Calculated properties

crystal, symmetry, case, functional, remark, substitutional energy [eV]
Ni2PdCo, P-6m2, "Zn(Pd) defect, on 1 of 9 sublattice sites", r2SCAN+rVV10, doubtful: it includes the strain energy of another functional's geometry, -1.07
AlPdMgBa, R3m, "Ge(Al) defect, on 1 of 8 sublattice sites", GGA-PBEsol, -, -0.56